{"formula": "RbHf3NbN5", "sg": "No. 160", "xc": "r²SCAN", "theoretical density [g/cm^3]": 10.04, "energy relative to competing phases [meV per atom]": 102, "crystal binding energy relative to isolated atoms [eV per atom]": 6.50, "N(EF) [per eV per atom]": 0.31}
{"formula": "KBa7Fe4S16", "sg": "No. 6", "xc": "r2SCAN+rVV10", "theoretical density [g/cm^3]": 4.05, "crystal binding energy relative to isolated atoms [eV per atom]": 4.57, "N(EF) [per eV per atom]": 0.118}
{"formula": "Sc7In3S12", "sg": "No. 11", "xc": "r2SCAN+rVV10", "theoretical density [g/cm^3]": 3.55, "energy relative to competing phases [meV per atom]": 24, "crystal binding energy relative to isolated atoms [eV per atom]": 5.21}
{"formula": "Mn2Ti3SnO12", "sg": "No. 4", "xc": "r2SCAN+U", "theoretical density [g/cm^3]": 5.13, "energy relative to competing phases [meV per atom]": 36}
{"formula": "kappa-Co3AlC", "xc": "r²SCAN", "theoretical density [g/cm^3]": 6.97, "crystal binding energy relative to isolated atoms [eV per atom]": 5.18, "N(EF) [per eV per atom]": 0.353}
{"formula": "K2Mo2O7", "sg": "Cmce", "xc": "r²SCAN", "theoretical density [g/cm^3]": 3.36, "energy relative to competing phases [meV per atom]": 12, "crystal binding energy relative to isolated atoms [eV per atom]": 5.22}
{"formula": "Pt4Si", "sg": "No. 166", "xc": "r²SCAN", "theoretical density [g/cm^3]": 16.84, "energy relative to competing phases [meV per atom]": 135, "crystal binding energy relative to isolated atoms [eV per atom]": 5.81, "N(EF) [per eV per atom]": 0.50}
{"formula": "low-temperature phase MnBi", "sg": "No. 194", "xc": "r²SCAN", "theoretical density [g/cm^3]": 9.01, "energy relative to competing phases [meV per atom]": -45, "crystal binding energy relative to isolated atoms [eV per atom]": 2.80, "N(EF) [per eV per atom]": 0.38, "measured": "density 9.013 g/cm³ (low-temperature phase (LTP), calculated from unit cell)"}
{"formula": "Hf3TaRu4", "sg": "Im-3m", "xc": "r²SCAN", "theoretical density [g/cm^3]": 14.09, "energy relative to competing phases [meV per atom]": 24, "crystal binding energy relative to isolated atoms [eV per atom]": 7.26, "N(EF) [per eV per atom]": 0.41}
{"formula": "tetragonal Cu3SnS4", "xc": "r²SCAN", "theoretical density [g/cm^3]": 4.73, "energy relative to competing phases [meV per atom]": -18, "crystal binding energy relative to isolated atoms [eV per atom]": 3.78, "N(EF) [per eV per atom]": 0.48, "measured": "density 4.56 g/cm³ (kuramite)"}
{"formula": "KGaTiO4", "sg": "No. 82", "xc": "r²SCAN", "theoretical density [g/cm^3]": 2.92, "energy relative to competing phases [meV per atom]": 48, "crystal binding energy relative to isolated atoms [eV per atom]": 5.40}
{"formula": "Ba3Ga3Ge2NbO14", "sg": "P321", "xc": "GGA-PBEsol", "theoretical density [g/cm^3]": 5.38, "energy relative to competing phases [meV per atom]": -8}
{"formula": "Mg2Cu", "sg": "No. 140", "xc": "r²SCAN", "theoretical density [g/cm^3]": 3.49, "energy relative to competing phases [meV per atom]": 8, "crystal binding energy relative to isolated atoms [eV per atom]": 2.53, "N(EF) [per eV per atom]": 0.33}
{"formula": "CaFeMoSb2(PO4)6", "sg": "No. 1", "xc": "r2SCAN+U", "theoretical density [g/cm^3]": 3.63, "energy relative to competing phases [meV per atom]": 50}
{"formula": "Ba5BiSc2O7", "sg": "No. 123", "xc": "r²SCAN", "theoretical density [g/cm^3]": 5.96, "energy relative to competing phases [meV per atom]": -4, "crystal binding energy relative to isolated atoms [eV per atom]": 5.67, "N(EF) [per eV per atom]": 0.06}
{"formula": "NaSr15Ir8Ta8O48", "sg": "No. 1", "xc": "r²SCAN", "theoretical density [g/cm^3]": 8.40, "energy relative to competing phases [meV per atom]": 20}
{"formula": "Ca2Rh2Hg", "sg": "Immm", "xc": "r²SCAN", "theoretical density [g/cm^3]": 7.54, "energy relative to competing phases [meV per atom]": 52, "crystal binding energy relative to isolated atoms [eV per atom]": 3.56, "N(EF) [per eV per atom]": 0.50}
{"formula": "AgCuZnGeO4", "sg": "No. 82", "xc": "r2SCAN+rVV10", "theoretical density [g/cm^3]": 6.19, "crystal binding energy relative to isolated atoms [eV per atom]": 4.21, "N(EF) [per eV per atom]": 0.088}
{"formula": "Ta2W4Mo3", "sg": "No. 156", "xc": "r²SCAN", "theoretical density [g/cm^3]": 15.81, "energy relative to competing phases [meV per atom]": 3, "crystal binding energy relative to isolated atoms [eV per atom]": 7.30, "N(EF) [per eV per atom]": 0.39}
{"formula": "KS6", "sg": "No. 5", "xc": "r2SCAN+rVV10", "theoretical density [g/cm^3]": 2.00, "crystal binding energy relative to isolated atoms [eV per atom]": 3.10}
{"formula": "Cs2Cu2SnS4", "sg": "No. 70", "xc": "r2SCAN+rVV10", "theoretical density [g/cm^3]": 3.90, "energy relative to competing phases [meV per atom]": 61, "crystal binding energy relative to isolated atoms [eV per atom]": 3.64}
{"formula": "YAl3I12", "sg": "No. 161", "xc": "r2SCAN+rVV10", "theoretical density [g/cm^3]": 4.37, "energy relative to competing phases [meV per atom]": 77, "crystal binding energy relative to isolated atoms [eV per atom]": 2.94}
{"formula": "LiMgBN2", "sg": "I-4m2", "xc": "r²SCAN", "theoretical density [g/cm^3]": 1.85, "energy relative to competing phases [meV per atom]": -22, "crystal binding energy relative to isolated atoms [eV per atom]": 4.89, "measured": "LiMgBN2 (tetragonal): density 1.81 g/cm³ (X-ray density)"}
{"formula": "ordered Mg0.5Cd0.5Co4B4", "sg": "No. 59", "xc": "r²SCAN", "theoretical density [g/cm^3]": 7.11, "energy relative to competing phases [meV per atom]": 38, "crystal binding energy relative to isolated atoms [eV per atom]": 5.24, "N(EF) [per eV per atom]": 0.29}
{"formula": "CaNb2Se4", "sg": "No. 57", "xc": "r2SCAN+rVV10", "theoretical density [g/cm^3]": 5.71, "energy relative to competing phases [meV per atom]": 27, "crystal binding energy relative to isolated atoms [eV per atom]": 5.18}
{"formula": "Ti2AgC", "sg": "No. 59", "xc": "r²SCAN", "theoretical density [g/cm^3]": 6.39, "energy relative to competing phases [meV per atom]": 29, "crystal binding energy relative to isolated atoms [eV per atom]": 5.51, "N(EF) [per eV per atom]": 0.64}
{"formula": "Fe3Pt", "sg": "No. 223", "xc": "BEEF-vdW", "theoretical density [g/cm^3]": 11.17, "energy relative to competing phases [meV per atom]": 22, "N(EF) [per eV per atom]": 0.90}
{"formula": "Pd5Hg", "sg": "No. 12", "xc": "LDA", "theoretical density [g/cm^3]": 13.63, "energy relative to competing phases [meV per atom]": 23, "N(EF) [per eV per atom]": 1.35}
{"formula": "cubic BaSnO3", "xc": "r²SCAN", "theoretical density [g/cm^3]": 7.16, "energy relative to competing phases [meV per atom]": -36, "crystal binding energy relative to isolated atoms [eV per atom]": 5.23, "measured": "density 7.24 g/cm³ (cubic, 298 K)"}
{"formula": "CsRbY2Ti3O10", "sg": "P-1", "xc": "r²SCAN", "theoretical density [g/cm^3]": 4.94, "energy relative to competing phases [meV per atom]": 22, "crystal binding energy relative to isolated atoms [eV per atom]": 6.34}
{"formula": "Ni5Ir10Au3", "sg": "No. 123", "xc": "r²SCAN", "theoretical density [g/cm^3]": 18.80, "energy relative to competing phases [meV per atom]": 54, "crystal binding energy relative to isolated atoms [eV per atom]": 5.78, "N(EF) [per eV per atom]": 0.86}
{"formula": "LiCa2ICl4", "sg": "P-1", "xc": "r2SCAN+rVV10", "theoretical density [g/cm^3]": 2.47, "crystal binding energy relative to isolated atoms [eV per atom]": 4.00}